DFT results

According to HSE06 on r2SCAN geometries, an O atom (neighbours Ga at 1.84 Å (which has 3 O), Zn at 1.88 Å (3 O), Zn at 1.97 Å (4 O); 2.92 Å from the defect) at an O vacancy holding one H (charge 0; as H on metal; the missing O was bonded to 3 Ga; nearest metals Ga at 2.2 Å, Ga at 2.3 Å, Ga at 2.4 Å, Ga at 2.7 Å and Zn at 3.0 Å) in a-GaZnO (Ga:Zn = 2:1) (remark: not checked against measurements; a learned potential made the glass; this form is never the stable one in HSE06) has an isotropic ¹⁷O hyperfine coupling of -60.4 MHz, a principal ¹⁷O hyperfine value (smallest in size) of -44.2 MHz, a principal ¹⁷O hyperfine value (middle in size) of -45.0 MHz and a principal ¹⁷O hyperfine value (largest in size) of -92.1 MHz.